DFT-r2SCAN gives SmLu3 (P63/mmc) a K0 of 44 GPa.